Calculated properties

According to r²SCAN, HfO2 in P21/c, no. 14 (baddeleyite structure, axes a < b < c, β = 100°, in compression along [001], other stresses relaxed) (remark: past the first instability in r2SCAN) has a frequency of the softest non-translational phonon mode in a small supercell under 20% compressive strain (negative values denote imaginary modes) of -3.70 THz and a frequency of the softest non-translational phonon mode in a small supercell under 22% compressive strain (negative values denote imaginary modes) of -8.42 THz. According to RPBE//rev-vdW-DF2, Ni(CH3NC(CH3)NCH2) adsorbed on Ni-terminated δ-Ni2Si(100) (axes b < a < c) (remark: the same calculation in rev-vdW-DF2 missed its lab check) has a formation energy taking Ni(s), CH4(g), NH3(g) and H2(g) as the reference states of 5.30 eV. According to r2SCAN+rVV10, the reaction EtOH → C2H5O* + H* (by C-H scission; EtOH = ethanol) on bare Cu(111) (0.88 nm² cell) has a dTS(C–H) of the bond cleaved in the reaction of 1.99 angstrom and a minimum possible magnitude of the transition state's imaginary frequency of 319 cm⁻¹. At the r²SCAN level, an O atom (neighbours In at 2.11 Å (which has 5 O), In at 2.17 Å (4 O), In at 2.18 Å (6 O), In at 2.29 Å (6 O); 3.33 Å from the defect) at an O vacancy (charge +1; the missing O was bonded to 2 In and 1 Ga; nearest metals In at 1.8 Å, In at 2.1 Å, Ga at 2.6 Å, Ga at 3.2 Å and Ga at 3.4 Å) in amorphous In-Ga-O with In:Ga = 2:1 (remark: a learned potential made the glass; this form is never the stable one in HSE06) shows a site-projected s spin magnetisation (PAW sphere) of 0.004 electrons and a p spin population ρp inside the atom's PAW sphere of 0.040 electrons. At the r²SCAN level, Os_Mo at the (112) CTB in Mo in Im-3m, no. 229 (remark: not checked against measurements) shows a segregation energy at the site closest to the fault plane (negative = bound) of -0.387 eV and a minimum segregation energy among sites near the fault, negative if attractive of -0.396 eV. According to ωB97X-D3(BJ), gaseous BH2(SMe) (name: (methanethiolato)borane) has a Hirshfeld charge q(B) of 0.07 e, a Hirshfeld charge q per single-atom H ligand on the central B of -0.05 e and a Hirshfeld charge on the methanethiolato ligand of 0.03 e. According to B2GP-PLYP-D3(BJ)//ωB97X-D3(BJ), the reaction CoBr(g) → Co(g) + Br(g) (remark: not checked against measurements; the double hybrid and the other functionals disagree; spin-contaminated; an electronic state is unsure) has a bond dissociation energy at 0 K of 2.68 eV. At the PBE0-D3(BJ)//ωB97X-D3(BJ) level, the gas-phase ion-pair formation e⁻ + Mo(EtCp)H2 → MoH2⁺ (rearranged) + EtCp⁻ + e⁻ (remark: not checked against measurements) shows a 0 K thermochemical limit for the reaction of 8.86 eV. At the r²SCAN level, NbS in P-6m2 (remark: not checked against measurements) shows an electron-phonon coupling strength λ of 0.606, an a-axis transport EPC constant of 0.680, a λtr,c of 0.639 and an ω_log of 23.5 meV. According to r²SCAN, aluminum-site germanium (Ge_Al) in AlAs (charge +1) (remark: such values missed their lab check) has an initial-state chemical shift of the As 3d binding energy with respect to the defect-free host, averaged over 4 atoms located 2.5 Å from the center of the defect of 0.85 eV. According to r²SCAN, a free-standing (100) nanofilm (thickness 0.84 nm) of PtSi in Pnma, no. 62 (12 atomic layers, both faces Si-terminated and cut 0.96 Å above the next Pt layer, 300 K, current along [001]) (remark: not checked against measurements) has a conductance per unit width in the ballistic limit of 3.81 G₀/nm, a Sharvin conductance per unit area of 0.350 ×10¹⁵ S/m², a ratio of ballistic conductance per cross-sectional area to that of the bulk of 0.895 and a (σ/τ)/(σ/τ)_bulk at equal constant τ of 0.629. At the B2GP-PLYP-D3(BJ)//ωB97X-D3(BJ) level, the ionizing electron–HfF2(NH3) collision producing HfF2 + NH3⁺ + 2e in the gas phase (remark: not checked against measurements; the spin-orbit correction may lower a closed shell slightly too much) shows a 0 K thermochemical limit for the reaction of 10.97 eV. At the CCSD(T)//PBE0-D3(BJ) level, the gas-phase reaction MoI4 + SiH4 → MoHI3 + SiH3I (remark: not checked against measurements) shows a reaction enthalpy at 298 K of 58.5 kJ mol⁻¹. According to r2SCAN+rVV10, wurtzite AlN with an Y cation site fraction of 25% and every dopant column along c fully occupied (stress-free, Al36Y12N48 cell) has a longitudinal acoustic velocity along c (open circuit) of 8.96 km/s. At the HSE06 level, F on O's site in amorphous In-Ga oxide (In:Ga = 1:2) (mean over sites, Fermi level at the conduction band minimum, against ½F2 and ½O2) (remark: a learned potential made the glass; not checked against measurements; some sites trap no further electrons; some of its traps are shallow in r2SCAN, and may ionise in a larger cell) shows a formation energy at charge -1 of 0.55 eV. At the r²SCAN level, wurtzite AlN with Be on 8.33% of the cation sites and Ti on 8.33% of the cation sites (stress-free, one quasi-random Al40Be4Ti4N48 cell) shows a basal-plane static dielectric constant at fixed strain of 8.90 and an ε33^S (static) of 11.53. According to transition-state theory on rev-vdW-DF2//r2SCAN+rVV10, bis(ethylcyclopentadienyl)ruthenium adsorbed on a full inhibitor layer of methanesulfonic acid (bound by MeSO3H + OH* → CH3SO3* + H2O; 0.7 per nm²) on amorphous SiO2 with a methylated surface, used as a model of SiOCH, having 2.8 Si-CH3 and 1.4 OH per square nanometer (1.45 nm² cell) (remark: not checked against measurements; one patch of a glass that a learned potential made; the slab may have a lower form; with estimated vibrations) has a log10 of the molecular desorption rate constant in s⁻¹ at 150 °C of 12.5. According to PBEsol ΔSCF on r2SCAN+rVV10 geometries, a surface Si atom (bonded to 4 Co and 2 Si, and to O of the adsorbate; 1.3 Å below the adsorbate-free surface's top heavy atom; one of 2 alike) beside reacted O2 (split into 2 × O (on Si)) on bare CoSi2(111), ending in a Si-Co-Si trilayer (coverage 0.91 per nm²) (remark: its lab check passed, but had no case like this; other products may be lower) has a Si 2p3/2 core-level binding energy (CLBE, Fermi-level reference, aligned to one measured peak) of 100.20 eV and a Si 2p3/2 core-level shift with respect to the substrate line of 0.63 eV. According to RPBE ΔSCF on r2SCAN+rVV10 geometries, an O atom (in OH; bonded to H, and to Ti of the surface; donating an H bond to O; one of 2 alike) of reacted H2O2 (split into 2 × OH (on Ti)) on bare TiN (100) substrate (coverage 0.86 per nm²) (remark: its lab check passed, but had no case like this; other products may be lower) has an O 1s core-level binding energy (CLBE, Fermi-level reference, aligned to one measured peak) of 530.54 eV. According to RPBE, the vacancy-mediated Al self-diffusion jump in Al2La in Fd-3m, no. 227 (2.88 Å jump with fractional vector 0, 0.25, 0.25) (remark: not checked against measurements) has an energy barrier Eb of 0.81 eV. At the r²SCAN level, Ge_W at the (112) CTB in W in Im-3m, no. 229 (remark: not checked against measurements) shows a segregation energy at the site closest to the fault plane (negative = bound) of -0.057 eV and a minimum segregation energy among sites near the fault, negative if attractive of -0.451 eV. According to scalar-relativistic CCSD(T), a free pair of neutral nickel and zirconium atoms (lowest electronic state found, spin-unrestricted) (remark: less sure, as one determinant describes the pair poorly; unlike r2SCAN's) has a Nα − Nβ at R = 2 Å of 0.00. At the r2SCAN+rVV10 level, the reaction Ga(CH3)2* + F* + Al(CH3)3(g) → Ga(CH3)3* + AlF(CH3)2(g) at a top Ga atom (originally bonded to 3 F and 2 O) on fluorinated β-phase Ga2O3(010) with 11.6 F per square nanometre (1.37 nm² cell) (remark: not checked against measurements; a state may be metastable; the surface is metastable, as it has a lower form) shows a ΔE of ligand uptake of -0.16 eV. According to detailed balance with unit sticking on r2SCAN+rVV10//rev-vdW-DF2, HMe-amd adsorbed on Si-terminated IrSi(011) (axes b < a < c) (HMe-amd: N,N'-dimethylacetamidine) (remark: the same calculation in rev-vdW-DF2 missed its lab check on binding energies) has a lg(k_des/s⁻¹) at T = 200 °C of -8.0, a lg(k_des/s⁻¹) at T = 300 °C of -3.5 and a lg(k_des/s⁻¹) at T = 400 °C of -0.4. At the HSE06 on r2SCAN+rVV10 geometries level, polar orthorhombic Hf0.5Zr0.5O2 (space group 29) with cation-site Y at 6.25% and compensating O vacancies on 1.56% of the O sublattice ((001) film at +3% biaxial strain, one quasi-random Hf15Zr15Y2O63 cell, lowest unconstrained path found for polarization reversal in 32 formula units) shows a calculated band gap Eg (at the transition state) of 4.97 eV. According to CCSD(T)//PBE0-D3(BJ), the gas-phase reaction La(tBu)3 → LaH(tBu)2 + Me2C=CH2 (remark: not checked against measurements) has a reaction enthalpy at 298 K of 97.2 kJ mol⁻¹. At the ωB97M-V//ωB97X-D3(BJ) level, the gas-phase dissociative electron attachment e⁻ + ZrCl3Br → ZrCl3⁻ + Br (remark: not checked against measurements; a ground state's spin is unsure) shows a 0 K thermochemical limit for the reaction of 2.67 eV. According to PBEsol on r2SCAN geometries, C on O's site (1.4 Å outside the electrode's outer plane that the polarization points away from; nearest its centre are C at 0.0 Å, Ti at 2.1 Å and Ti at 2.1 Å) in a stack of orthorhombic Hf0.5Zr0.5O2 between TiN(111) electrodes with 5.6 more O per nm² (remark: atoms' shifts narrowly missed their lab check; one small model of the interface; the oxide has a head-to-head domain wall) has a defect-induced initial-state O 1s binding-energy shift averaged over 3 atoms 3.0 Å from the defect center of -0.10 eV, a defect-induced initial-state N 1s binding-energy shift averaged over 2 atoms 3.0 Å from the defect center of -0.04 eV, an initial-state N 1s XPS shift produced by the defect at a single atomic site 3.1 Å from its center of -0.01 eV and a defect-induced initial-state O 1s binding-energy shift averaged over 4 atoms 3.1 Å from the defect center of -0.08 eV. At the r2SCAN+rVV10 on rev-vdW-DF2 geometries level, an ordered monolayer of the thiol C8H18S (R-SH → RS* + ½ H2, R = octyl) on adsorbate-free Rh(111) surface (4.02 molecules per nm², 1 per cell) (remark: not checked against measurements) shows an energy of reaction per attached molecule starting from the unfunctionalised substrate and the gas (negative if downhill) of -2.83 eV and a work function of the surface without the monolayer of 5.24 eV. According to rev-vdW-DF2//r2SCAN+rVV10, a neutral Sn atom on Si's site in Cl-covered Si(001)-2×1 (2.36 nm² cell) (remark: r2SCAN+rVV10 missed its lab check) has a layer-9-to-layer-6 segregation energy, negative values favour segregation of -0.01 eV. According to optB88-vdW//r2SCAN+rVV10, an inhibitor layer of butylphosphonic acid (bound by BuPO3H2 → PC4H10O3* + H*) on AlN(0001) with a mixed 3:1 NH2:NH3 termination, one group on every top Al atom (1.00 nm² cell) (remark: r2SCAN+rVV10 missed its lab check on layers' densities and losses; the polar slab has an unscreened field; this layer may not form) has a stepwise reaction energy per added molecule for a coverage increase from 0 to 1 molecules/nm² of -1.66 eV, a stepwise reaction energy per added molecule for a coverage increase from 1 to 2 molecules/nm² of -1.94 eV, a stepwise reaction energy per added molecule for a coverage increase from 2 to 3 molecules/nm² of -1.71 eV, a stepwise reaction energy per added molecule for a coverage increase from 3 to 4 molecules/nm² of -1.78 eV and a stepwise reaction energy per added molecule for a coverage increase from 4 to 5 molecules/nm² of -0.65 eV. According to r2SCAN+rVV10, the band of the Si-H stretch of SiH bonded to Ge and two Si (one mode per cell) at the reacting site after the step H* + H* → H2(g) (at two bonded surface atoms (Ge-H and Ge-H)) on H-covered Si(110) (1.3 nm² cell) (remark: the product may have lower forms) has a mean bond distance of the stretching bonds of 1.498 angstrom and an interatomic force constant along the bond axis, from the Cartesian Hessian of 15.6 eV/Å².